| Crystal | Case | Method | Remark | Result |
|---|---|---|---|---|
| the reaction Ru(dmbd)(CO)3* + O* → Ru(CO)3* + CH3C(CH2)C(CH3)CH2O* on Ru(10-15) | dmbd: 2,3-dimethylbutadiene | harmonic transition-state theory on rev-vdW-DF2 | this method missed its lab check on barriers; the barrier may be far too high, as the path may not begin at the reactant's lowest pose | log10 of the forward rate constant in site⁻¹ s⁻¹ at 200 °C and unit coverages -6.6; log10 of the forward rate constant in site⁻¹ s⁻¹ at 300 °C and unit coverages -3.0; log10 of the forward rate constant in site⁻¹ s⁻¹ at 400 °C and unit coverages -0.5; log10 of the reverse rate constant in s⁻¹ at 300 °C, per site at unit coverages -0.6 |
| reaction Ir(hfac)(CO)2* → Ir(hfac)(CO)* + CO* on Ir(211) precovered with 7.7 CO per nm² | 1.82 nm² cell, hfac: hexafluoroacetylacetonate | harmonic transition-state theory on optB88-vdW//rev-vdW-DF2 | the same calculation in rev-vdW-DF2 missed its lab check on clean surfaces' barriers; it may split as it lands; may be too fast, as any rise to the separated fragments isn't counted | lg(k_fwd/s⁻¹) at 200 °C 10.7; lg(k_fwd/s⁻¹) at 300 °C 11.1; lg(k_fwd/s⁻¹) at 400 °C 11.4 |
| the reaction MoH(EtCp)* → MoH* + (EtCp)* on Mo(110) | - | harmonic transition-state theory on rev-vdW-DF2 | this method missed its lab check on barriers; an adsorbate's ring lies on the surface, and has nearly left its metal; the saddle has no imaginary mode on a rigid slab | lg(k_fwd/s⁻¹) at 200 °C 7.6; lg(k_fwd/s⁻¹) at 300 °C 8.6; lg(k_fwd/s⁻¹) at 400 °C 9.3 |
| reaction RuCl₂(CO)₃* → RuCl₂(CO)₂* + CO* on Al-terminated RuAl(100) precovered with 1.9 CH₃CH(CH₂)CH₃ per nm² | surface cell area 1.07 nm² | harmonic transition-state theory on r2SCAN+rVV10//rev-vdW-DF2 | the same calculation in rev-vdW-DF2 missed its lab check on clean surfaces' barriers; it may split as it lands; may be too fast, as any rise to the separated fragments isn't counted | lg(k_fwd/s⁻¹) at 200 °C 4.0; lg(k_fwd/s⁻¹) at 300 °C 5.2; lg(k_fwd/s⁻¹) at 400 °C 6.1 |
| SiH₃N(CH₃)₂(ads) → N(CH₃)₂(ads) + SiH₃(ads) on Mo/Si-terminated t-MoSi₂(110) | - | harmonic transition-state theory on rev-vdW-DF2 | this method missed its lab check on barriers | lg(k_fwd/s⁻¹) at 200 °C 4.9; lg(k_fwd/s⁻¹) at 300 °C 6.2; lg(k_fwd/s⁻¹) at 400 °C 7.2; log10 of the reverse rate constant in s⁻¹ at 300 °C, per site at unit coverages 6.6; log10 of the fraction of gas-phase collisions with the surface that lead to reaction at 300 °C 0.0 |
| elementary step RhCl(PF₃)₂* → RhCl(PF₃)* + PF₃* on Rh(211) at an B precoverage of 11.2 nm⁻² | surface cell area 1.78 nm² | harmonic transition-state theory on optB88-vdW//rev-vdW-DF2 | the same calculation in rev-vdW-DF2 missed its lab check on clean surfaces' barriers; the surface itself rearranges; a bond is so stretched that an adsorbate may be little more than its pieces; it may split as it lands; may be too fast, as any rise to the separated fragments isn't counted | lg(k_fwd/s⁻¹) at 200 °C 11.3; lg(k_fwd/s⁻¹) at 300 °C 11.5; lg(k_fwd/s⁻¹) at 400 °C 11.6 |
| Al(C₂H₅)₂–aminoalkoxide bond scission, Al(C₂H₅)₂(dmap)* → Al(C₂H₅)₂* + dmap*, on the aluminum-terminated Ni₂Al₃(10-11) surface | dmap: 1-dimethylamino-2-propoxide | harmonic transition-state theory on r2SCAN+rVV10//rev-vdW-DF2 | the same calculation in rev-vdW-DF2 missed its lab check on barriers | lg(k_fwd/s⁻¹) at 200 °C 7.3; lg(k_fwd/s⁻¹) at 300 °C 8.4; lg(k_fwd/s⁻¹) at 400 °C 9.1; log10 of the reverse rate constant in s⁻¹ at 300 °C, per site at unit coverages 6.1; log10 of the fraction of gas-phase collisions with the surface that lead to reaction at 300 °C 0.0 |
| the reaction TiCp2* → Ti(Cp)* + (Cp)* on Si-terminated TiSi(210) (axes b < c < a) | - | harmonic transition-state theory on optB88-vdW//rev-vdW-DF2 | the same calculation in rev-vdW-DF2 missed its lab check on barriers; the surface itself rearranges; DFT didn't follow the whole path | lg(k_fwd/s⁻¹) at 200 °C 6.3; lg(k_fwd/s⁻¹) at 300 °C 7.5; lg(k_fwd/s⁻¹) at 400 °C 8.4 |
| reaction Ni(CH2CHCH2)(Cp)* → Ni(CH2CHCH)(Cp)* + H* on Ni-terminated δ-Ni2Si(100) (axes b < a < c) precovered with 13.4 Si per nm² | surface cell area 1.05 nm² | harmonic transition-state theory on r2SCAN+rVV10//rev-vdW-DF2 | the same calculation in rev-vdW-DF2 missed its lab check on clean surfaces' barriers; the surface itself rearranges; may be too fast, as any rise to the separated fragments isn't counted | lg(k_fwd/s⁻¹) at 200 °C -1.0; lg(k_fwd/s⁻¹) at 300 °C 1.5; lg(k_fwd/s⁻¹) at 400 °C 3.3; log10 of the fraction of gas-phase collisions with the surface that lead to reaction at 300 °C 0.0 |
| dissociation of adsorbed SiH₃CH₃ into adsorbed SiH₂CH₃ and H on the F-covered, Si-terminated NbSi₂(10-12) surface (16.3 F nm⁻²) | surface cell area 1.53 nm² | harmonic transition-state theory on r2SCAN+rVV10//rev-vdW-DF2 | the same calculation in rev-vdW-DF2 missed its lab check on clean surfaces' barriers; the surface itself rearranges; it may split as it lands; the layer has a lower arrangement that the search missed; the layer rearranges into a higher form than its reference, and a lower one may exist; may include a further rebuilding of the surface | lg(k_fwd/s⁻¹) at 200 °C -5.1; lg(k_fwd/s⁻¹) at 300 °C -2.2; lg(k_fwd/s⁻¹) at 400 °C -0.2 |
| Si(CH₃)(CHCH₂)* dissociating to SiCHCH₂* + CH₃* on Al/Cu-terminated η2 CuAl(001) in the b < c < a axis convention | - | harmonic transition-state theory on r2SCAN+rVV10//rev-vdW-DF2 | the same calculation in rev-vdW-DF2 missed its lab check on barriers | lg(k_fwd/s⁻¹) at 200 °C 2.9; lg(k_fwd/s⁻¹) at 300 °C 4.6; lg(k_fwd/s⁻¹) at 400 °C 5.9; log10 of the reverse rate constant in s⁻¹ at 300 °C, per site at unit coverages 6.4 |
| the reaction Al(iPr-amd)I* → AlI* + iPr-amd* on Al/Cu-terminated θ-CuAl2(101) | iPr-amd: N,N'-diisopropylacetamidinate | harmonic transition-state theory on optB88-vdW//rev-vdW-DF2 | the same calculation in rev-vdW-DF2 missed its lab check on barriers | lg(k_fwd/s⁻¹) at 200 °C -1.1; lg(k_fwd/s⁻¹) at 300 °C 1.2; lg(k_fwd/s⁻¹) at 400 °C 2.9; log10 of the reverse rate constant in s⁻¹ at 300 °C, per site at unit coverages 4.5 |
| SiH₃Cl* dissociation to SiH₂Cl* + H* on the Ni/Si termination of NiSi(111), EtCp-precovered at 1.9 nm⁻² | surface cell area 1.54 nm² | harmonic transition-state theory on r2SCAN+rVV10//rev-vdW-DF2 | the same calculation in rev-vdW-DF2 missed its lab check on clean surfaces' barriers; an adsorbed state may be short-lived; no saddle, as the path falls straight to the products | lg(k_fwd/s⁻¹) at 200 °C 10.7; lg(k_fwd/s⁻¹) at 300 °C 11.0; lg(k_fwd/s⁻¹) at 400 °C 11.2 |
| the reaction cyclo[C(CH3)(SiCl2)CHCHCHCH]* → cyclo[C(CH3)(SiCl)CHCHCHCH]* + Cl* on Si-terminated HfSi(210) (axes b < c < a) | - | harmonic transition-state theory on RPBE//rev-vdW-DF2 | - | lg(k_fwd/s⁻¹) at 200 °C 13.0; lg(k_fwd/s⁻¹) at 300 °C 13.1; lg(k_fwd/s⁻¹) at 400 °C 13.1; log10 of the reverse rate constant in s⁻¹ at 300 °C, per site at unit coverages 3.9 |
| reaction Si₂H₆* → SiH₃SiH₂* + H* on Si-terminated CoSi₂(111) precovered with 1.8 PF₃ per nm² | surface cell area 1.12 nm² | harmonic transition-state theory on r2SCAN+rVV10//rev-vdW-DF2 | the same calculation in rev-vdW-DF2 missed its lab check on clean surfaces' barriers; the barrier may be far too high, as the top wasn't joined to the reactant; no saddle, as the path falls straight to the products | lg(k_fwd/s⁻¹) at 200 °C 10.6; lg(k_fwd/s⁻¹) at 300 °C 10.9; lg(k_fwd/s⁻¹) at 400 °C 11.0 |
| reaction Ni(EtCp)2* → Ni(cyclo[C(CHCH3)CHCHCHCH])(EtCp)* + H* on Al/Ni-terminated NiAl(110) precovered with 7.3 CH3 per nm² | surface cell area 1.64 nm² | harmonic transition-state theory on RPBE//rev-vdW-DF2 | may be too fast, as any rise to the separated fragments isn't counted; the reactant is unbound in this method, so this means little | lg(k_fwd/s⁻¹) at 200 °C -5.5; lg(k_fwd/s⁻¹) at 300 °C -2.3; lg(k_fwd/s⁻¹) at 400 °C -0.1 |
| the reaction TiBr4* → TiBr3* + Br* on Si-terminated C49-TiSi2(021) (axes a < c < b) | - | harmonic transition-state theory on r2SCAN+rVV10//rev-vdW-DF2 | the same calculation in rev-vdW-DF2 missed its lab check on barriers; an adsorbed state has a lower form, perhaps behind a barrier; DFT didn't follow the whole path | lg(k_fwd/s⁻¹) at 200 °C 11.8; lg(k_fwd/s⁻¹) at 300 °C 11.9; lg(k_fwd/s⁻¹) at 400 °C 11.9 |